Computed values

Formula & Symmetry & Theory & Average DOS within approximately ±0.2 eV of the Fermi level [states/eV per atom] \\
\hline
SrZnInSi2 & Imm2 & HISS & 0.176 \\